Within rev-vdW-DF2, SiH3N(CH3)2 adsorbed on Si-terminated tetragonal MoSi2(112) precovered with 4.0 N(CH3)2 per nm² (1.24 nm² cell) is found to have a C–N bond length in the adsorbate of 1.45 Å, a N–Si bond length in the adsorbate of 1.72 Å and a d_max(Si-H) within the adsorbate of 1.51 Å.